Calculated properties

Compound	Symmetry	System	Method	Remark	Result
monoclinic hafnium oxide	-	W(Hf)–Lu(Hf) complex, ground-state structure at each charge state q	DFT-r2SCAN	not checked against measurements	transition level ε(1+/0) measured from the VBM 2.45 eV; d(E_T − E_V)/dp, +1/0 level 11 meV/GPa; pressure coefficient of the (+1/0) transition level relative to the conduction band, as depth below the CBM -6 meV/GPa
Mg3CdTe4	P-43m	point defect Sb(Te), alloy with an ordered atomic arrangement	r2SCAN+rVV10 with HSE06 band edges	spin-orbit coupling matters here, and is left out; a charge may not be stable; the host's gap may be too narrow; this method missed its lab check	transition level ε(3+/2+) measured from the VBM 0.01 eV; transition level ε(3+/2+) measured down from the CBM 2.74 eV; transition level ε(2+/1+) measured from the VBM 0.20 eV; transition level ε(2+/1+) measured down from the CBM 2.55 eV; transition level ε(1+/0) measured from the VBM 0.36 eV; transition level ε(1+/0) measured down from the CBM 2.39 eV
β-Ga2O3	C2/m	Sn on Ga's site next to Zn on Ga's site, in its lowest form at each charge	HSEsol	the pair may not be bound; its two charges lie on unlike sites or axes; not checked against measurements	transition level ε(2+/1+) measured from the VBM 0.29 eV; d(E_T − E_V)/dp, +2/+1 level -15 meV/GPa; pressure coefficient of the (+2/+1) transition level relative to the conduction band, as depth below the CBM 59 meV/GPa
HfZrO4 (HZO)	P2_1	point defect Co(i), alloy with an ordered atomic arrangement	DFT-HSE06	a lower state may be missing; less sure for a partly filled d or f shell; a charge may not be stable; the host's gap may be too narrow; this method missed its lab check	transition level ε(2-/3-) measured from the VBM 5.46 eV; transition level ε(2-/3-) measured down from the CBM 0.28 eV